Calculated properties

Compound, Space group, Functional, V/N [Å3/atom]
ZrMn5Al7, Cm, DFT-r2SCAN, 15
Ti3Nb2Rh2, I4/mmm, DFT-r2SCAN, 16
Mg2FeRh5B2, P4/mbm, DFT-r2SCAN, 13
NbNiB3, Cmcm, DFT-r2SCAN, 9